Compound & Case & Method & Remark & Result \\
\hline
Al$_2$O$_3$/GaN(0001) stack & Al atom (bonded to 5 O at 1.82 to 2.05 Å; 2.2 Å from the defect's centre; 2.1 Å into the amorphous Al2O3 from the interface at the Ga face (0001) of GaN) at an O vacancy (charge 0; 1.1 Å into the amorphous Al2O3 from the interface at the Ga face (0001) of GaN) in a stack & HSE06 ΔSCF & atoms' shifts narrowly missed their lab check; one small model of the interface; the glass has partly ordered; the frozen core made Al's shifts 12% off in test molecules & Al 2p core-level shift with respect to the mean binding energy in the interior of a-Al$_2$O$_3$ without the defect 0.10 eV \\
Al$_2$O$_3$/Si(001) interface & Al atom (bonded to 4 O at 1.82 to 2.04 Å and 1 Al at 2.78 Å; 1.6 Å from the defect's centre; 2.5 Å into the amorphous Al2O3 from the interface) at an O vacancy (charge 0; 2.8 Å into the amorphous Al2O3 from the interface) in a stack & HSE06 ΔSCF & atoms' shifts narrowly missed their lab check; one small model of the interface; the frozen core made Al's shifts 12% off in test molecules & Al 2p CLS vs. the same atom with the defect absent -0.41 eV \\
Al2SiO5 on GaN(0001) & Al atom (bonded to 4 O at 1.73 to 1.84 Å and 1 F at 2.10 Å; bonded to the added F; 2.8 Å into the amorphous Al2SiO5 from the interface at the Ga face (0001) of GaN) at a Ga dangling bond (backed by three N) with added F (charge 0; 0.2 Å into the GaN from the interface at the Ga face (0001) of GaN) in a stack & HSE06 ΔSCF & atoms' shifts narrowly missed their lab check; one small model of the interface; the frozen core made Al's shifts 12% off in test molecules & Al 2p CLS vs. the same atom with the defect absent 0.09 eV \\
amorphous Al$_2$O$_3$ capped with amorphous ZrO$_2$ & Al atom (bonded to 3 O at 1.86 to 1.90 Å and 1 Zr at 3.03 Å; 1.7 Å from the defect's centre; 1.7 Å into the amorphous Al2O3 from the interface) at an O vacancy (charge -1; spin moment 1 μB; 0.1 Å into the amorphous Al2O3 from the interface) in a stack & r2SCAN ΔSCF on HSE06 geometries & atoms' shifts narrowly missed their lab check; one small model of the interface; the mean of any spin-split line; the frozen core made Al's shifts 12% off in test molecules & Al 2p core-level shift with respect to the mean binding energy in the interior of a-Al$_2$O$_3$ without the defect -1.52 eV \\